DFT results

CAN-type SiGeO4 with 12 CH2 bridges
functional: r2SCAN-D4
binding of H2O: 40.5 kJ/mol
density: 2.20 g/cm³

Sn PKA in GaAs (ε = +1.5%)
functional: PBEsol Born-Oppenheimer dynamics
displacement threshold: 9.22 eV

hafnium nitride bromide (P4/nmm, No. 129)
functional: r2SCAN+D4
theoretical band gap: 2.35 eV

O6 Sn2 Zr1 (Pnnm, No. 58)
functional: r²SCAN
magnetic moment: 0.00 μB/atom

Cl7 Pb2 Tl1 (P2_1/m, No. 11)
functional: r2SCAN+rVV10
volume: 27.6 Å³/atom

crystal of GaSb grown at anion share 0.6 and a temperature of 550 °C, with magnesium doping of 10^18.82 per cm³
functional: r2SCAN
remark: an upper limit
log10 of the compensating charge per cm³: 12

B4 Ir1 Sc1 (Immm, No. 71)
functional: r²SCAN
magnetic moment: 0.00 μB/atom

Cl2 Mo2 O5 (P-1, No. 2)
functional: r2SCAN+U+rVV10
volume: 16.8 Å³/atom

CaTb2Mg2Ni3 (Cm)
functional: r²SCAN
remark: 4f moments left out
magnetic moment: 0.00 μB/atom

HgAlF5 (C2/c)
functional: r²SCAN
density: 5.83 g/cm³
energy above competing phases: 42 meV/atom
cohesive energy: 4.07 eV/atom

La1 Ni1 Zn4(11-21) surface (P-6m2, No. 187), spin polarization neglected
functional: r²SCAN
surface energy: 1.18 J/m2

Ca1 Rh2 Si2(001) surface (I4/mmm, No. 139), alternative termination
functional: r²SCAN
surface energy: 1.34 J/m2